Computed values

Q: What does r2SCAN, with faces that PET-OMat relaxed and DFT didn't give for BiTh3 (space group P4/nmm)?
A: The nanoparticle formation energy at a size of 5 nm, from slabs relaxed only with a machine-learned interatomic potential is -0.086 eV atom⁻¹.